Calculated properties

Formula & Space group & Case & Method & Remark & Result \\
\hline
Al$_{2}$IrO$_{6}$ & P321, #150 & - & r2SCAN & - & magnetization M 0.00 μB per atom \\
PuCmFe$_{4}$ & P$\bar{3}$m1, #164 & - & r2SCAN & - & B$_{0}$ 89 GPa \\
ordered KCrTe$_{1.75}$Se$_{0.25}$ & R3m, #160 & - & r2SCAN+rVV10 & the magnetic order is undecided & maximum on-site magnetic moment 3.20 Bohr magnetons; magnetization 0.31 T; energy by which FM order is favored over the best competing order 0.0 meV per magnetic atom \\
SrIn2Bi & P4/mmm & - & r2SCAN & - & heat of formation -0.48 eV per atom \\
LiFe$_{3}$PdGa$_{3}$Al$_{2}$ & P4/nmm, #129 & double counting: fixed, kelvin: 600 & PBEsol+DMFT at 600 K with a fixed double counting, paramagnetic & - & band gap of the paramagnetic state from DMFT 0.0 eV; DMFT mass renormalization 1.59; DMFT Sommerfeld coefficient per mole of formula units 35.5 mJ/(mol K²); largest long-time local moment (z component, paramagnetic DMFT) 0.60 Bohr magnetons; largest DMFT instantaneous on-site magnetic moment (z component) 1.74 Bohr magnetons \\
La$_{2}$PtO$_{5}$ & C2/m, #12 & - & r2SCAN & - & crystallographic density D$_{x}$ 7.43 g/cm3; decomposition energy (negative if stable) -7 meV/atom; cohesive energy of the solid 6.10 eV per atom \\
Cu$_{2}$CoO$_{2}$ & Cccm, #66 & - & r2SCAN+U & - & maximum on-site magnetic moment 2.51 Bohr magnetons; magnetization 0.00 T; energy by which FM order is favored over the best competing order -1 meV per magnetic atom \\
FeNi$_{2}$Ge$_{3}$ & Pnma, #62 & double counting: fixed, bands: r2scan, kelvin: 600 & r2SCAN+DMFT at 600 K with a fixed double counting, paramagnetic & - & band gap of the paramagnetic state from DMFT 0.0 eV; largest long-time local moment (z component, paramagnetic DMFT) 0.78 Bohr magnetons; largest DMFT instantaneous on-site magnetic moment (z component) 1.86 Bohr magnetons \\